DFT results

SevenNet-0+D3(BJ) (machine-learned potential) predicts that Rb4AlGa3O8 [P-4m2] has a volume of 17.9 Å³/atom.

MACE-MPA-0 (machine-learned potential) predicts that the Mg3Au (0001) surface [P63/mmc, No. 194] (film 4.3 angstroms in thickness) has a surface energy of 0.76 J/m2.

DFT (PBE) predicts that the TaWMo (100) surface [Fmm2, No. 42] (film 6.3 angstroms in thickness) has a work function of 3.33 eV.

DFT-LDA predicts that the (010) surface of CoNiB2 [Amm2] (8.8 Å film) (remark: doubtful: it includes the strain energy of another functional's geometry) has a surface energy of 3.32 J/m2.